First-principles data

At the LDA level, cation-deficient wurtzite AlN with 2.08% of cation sites vacant to compensate O on 6.25% of anion sites ((0001) film at -2% biaxial strain, Al47N45O3 cell, uniform polarization reversal through the layered hexagonal structure) shows a ferroelectric polarization P_s along c, half of the total reversal 2P_s of 142.0 μC/cm2. According to GGA-PBEsol, Ga/Y co-substituted wurtzite AlN with cation-site fractions of 4.17% Ga and 4.17% Y (zero pressure, single Al44Ga2Y2N48 SQS realization, uniform (no nucleation or domain walls) switching through the layered hexagonal structure) has a ferroelectric polarization P_s along c, half of the total reversal 2P_s of 130.3 μC/cm2. According to r2SCAN+rVV10, wurtzite BeO with 41.7% Mg on the cation sublattice (zero pressure, single Be28Mg20O48 SQS realization, uniform (no nucleation or domain walls) switching through the layered hexagonal structure) has a ferroelectric polarization P_s along c, half of the total reversal 2P_s of 93.7 μC/cm2, an anion switching displacement relative to the cations (mean) of 1.020 Å and an effective charge of an anion over its travel of -2.00 e.